First-principles data

rev-vdW-DF2 run on I8Pt3 (space group P41212) finished: top of the phonon spectrum, neglecting LO/TO splitting = 187 cm^-1, zero-point energy = 0.018 eV/atom, S_vib at 298 K per mole of formula units = 535.4 J/(mol K)
rev-vdW-DF2 run on P4Zn (space group P41212) finished: top of the phonon spectrum, neglecting LO/TO splitting = 455 cm^-1, zero-point energy = 0.046 eV/atom, S_vib at 298 K per mole of formula units = 139.3 J/(mol K)
rev-vdW-DF2 run on Al3Hf5 (space group P63/mcm) (remark: has imaginary modes) finished: top of the phonon spectrum, neglecting LO/TO splitting = 347 cm^-1, zero-point energy = 0.030 eV/atom, S_vib at 298 K per mole of formula units = 298.5 J/(mol K)
rev-vdW-DF2 run on I2Zn (space group I41/acd) finished: top of the phonon spectrum, neglecting LO/TO splitting = 186 cm^-1, zero-point energy = 0.018 eV/atom, S_vib at 298 K per mole of formula units = 150.0 J/(mol K)
rev-vdW-DF2 run on orthorhombic CMo2 finished: top of the phonon spectrum, neglecting LO/TO splitting = 697 cm^-1, zero-point energy = 0.063 eV/atom, S_vib at 298 K per mole of formula units = 64.5 J/(mol K)
rev-vdW-DF2 run on fcc Rh finished: top of the phonon spectrum, neglecting LO/TO splitting = 242 cm^-1, zero-point energy = 0.032 eV/atom, S_vib at 298 K per mole of formula units = 31.4 J/(mol K)
rev-vdW-DF2 run on hcp Hf finished: top of the phonon spectrum, neglecting LO/TO splitting = 155 cm^-1, zero-point energy = 0.019 eV/atom, S_vib at 298 K per mole of formula units = 44.0 J/(mol K)
rev-vdW-DF2 run on D023 ZrAl3 (space group I4/mmm) finished: top of the phonon spectrum, neglecting LO/TO splitting = 362 cm^-1, zero-point energy = 0.043 eV/atom, S_vib at 298 K per mole of formula units = 99.9 J/(mol K)
rev-vdW-DF2 run on CuI (space group P63mc) finished: top of the phonon spectrum, neglecting LO/TO splitting = 166 cm^-1, zero-point energy = 0.016 eV/atom, S_vib at 298 K per mole of formula units = 100.0 J/(mol K)
rev-vdW-DF2 run on ε-NNi3 finished: top of the phonon spectrum, neglecting LO/TO splitting = 612 cm^-1, zero-point energy = 0.052 eV/atom, S_vib at 298 K per mole of formula units = 97.5 J/(mol K)
rev-vdW-DF2 run on B4Nb3 (space group Immm) finished: top of the phonon spectrum, neglecting LO/TO splitting = 741 cm^-1, zero-point energy = 0.079 eV/atom, S_vib at 298 K per mole of formula units = 101.4 J/(mol K)
rev-vdW-DF2 run on PV3 (space group P42/n) finished: top of the phonon spectrum, neglecting LO/TO splitting = 467 cm^-1, zero-point energy = 0.050 eV/atom, S_vib at 298 K per mole of formula units = 89.5 J/(mol K)
rev-vdW-DF2 run on C40 Si2Ta finished: top of the phonon spectrum, neglecting LO/TO splitting = 401 cm^-1, zero-point energy = 0.046 eV/atom, S_vib at 298 K per mole of formula units = 72.5 J/(mol K)
rev-vdW-DF2 run on MoBr3 (space group P63/mcm) (remark: has imaginary modes; open d shells are described poorly without a U) finished: top of the phonon spectrum, neglecting LO/TO splitting = 251 cm^-1, zero-point energy = 0.024 eV/atom, S_vib at 298 K per mole of formula units = 166.9 J/(mol K)
rev-vdW-DF2 run on diamond cubic Si finished: top of the phonon spectrum, neglecting LO/TO splitting = 502 cm^-1, zero-point energy = 0.060 eV/atom, S_vib at 298 K per mole of formula units = 19.7 J/(mol K)
rev-vdW-DF2 run on P2Ti (space group Pnma) finished: top of the phonon spectrum, neglecting LO/TO splitting = 417 cm^-1, zero-point energy = 0.051 eV/atom, S_vib at 298 K per mole of formula units = 62.3 J/(mol K)